DFT results

| Crystal | Case | Method | Remark | Quadrupole coupling C_Q of ⁷¹Ga [MHz] |
|---|---|---|---|---|
| a-InGaZnO (In:Ga:Zn = 2:3:1) | Ga atom (bonded to 4 O; 2.56 Å from the defect) at an O vacancy holding two H (charge 0; as two H on metals; the missing O was bonded to 2 In and 2 Ga; nearest metals Ga at 2.2 Å, In at 2.3 Å, In at 2.4 Å, Ga at 2.5 Å and In at 3.4 Å) | HSE06 on r²SCAN geometries | such values missed their lab check; a learned potential made the glass | -36.1 |